Crystal & Space group & Theory & Result \\
\hline
monoclinic C₁₂H₈CuN₈NiO₄ & C2/c, monoclinic & r²SCAN+rVV10 shifted to the HSE06 gap & refractive index in the long-wavelength limit 1.72; ε_∞ 2.95; refractive index at 589 nm 1.76; long-wavelength refractive-index anisotropy 0.338; birefringence at 589 nm 0.379; Abbe number 22 \\
cubic Fr₂NbCl₆ & Fm3̄m, cubic & r²SCAN+rVV10 shifted to the HSE06 gap & refractive index in the long-wavelength limit 1.90; ε_∞ 3.61; refractive index at 589 nm 1.68; threshold energy for direct absorption of 1 per micrometer 1.70 eV; calculated onset–gap separation (E_onset − E_gap) 0.05 eV; threshold energy for direct absorption of 10 per micrometer 1.70 eV \\